With r2SCAN+rVV10, we obtain for bcc W(110) grown on LaCu2(0001) an ideal work of separation (W_sep) of 3.97 J/m², a shortest nearest-neighbor distance across the interface of 2.49 Å and a contact potential difference Φ(W) − Φ(LaCu2) of 0.785 eV.

Calculations on LiTa3O8(010) grown on Sr4As2O(001) with r2SCAN+rVV10 yield an ideal work of separation (W_sep) of 1.45 J/m², a shortest nearest-neighbor distance across the interface of 2.43 Å and a potential step due to the interface dipole of 1.66 eV.

Calculations on Pm-3m HoRh(100) on Fm-3m SrTe(100) with r2SCAN+rVV10 (remark: this method failed a lab check: work of separation) yield an ideal work of separation (W_sep) of 1.68 J/m².

With r2SCAN+rVV10, we obtain for PdCu3(100) grown on BeTe(100) (remark: this method failed a lab check: work of separation) an ideal work of separation (W_sep) of 1.81 J/m².

Calculations on Ru(0001) grown on TiSi2(001) (Fddd), fit 2 with r2SCAN+rVV10 yield an ideal work of separation (W_sep) of 5.51 J/m², a shortest nearest-neighbor distance across the interface of 2.46 Å and a contact potential difference Φ(Ru) − Φ(TiSi2) of 1.44 eV.

With r2SCAN+rVV10, we obtain for ZrB2(0001) grown on Zr2InN(0001), fit 2 an ideal work of separation (W_sep) of 7.89 J/m², a shortest nearest-neighbor distance across the interface of 2.56 Å and a contact potential difference Φ(ZrB2) − Φ(Zr2InN) of 1.54 eV.

With r2SCAN+rVV10, we obtain for Ru(0001) on MoN(10−11) (δ-MoN structure) a separation work of 3.98 J/m², a Wad (capped at 2γ_metal) of 3.98 J/m², a Young–Dupré contact angle of 76.9 ° and an interface spacing of 1.73 Å.

Calculations on BaMoO4(101) grown on tetragonal GeO2(100) with r2SCAN+rVV10 yield an ideal work of separation (W_sep) of 0.229 J/m², a shortest nearest-neighbor distance across the interface of 2.84 Å and a potential step due to the interface dipole of -0.120 eV.